Computed values

Calculations on CrMnO3 [R3] with PBE yield a total magnetic moment per atom of 0.2 μ_B/atom.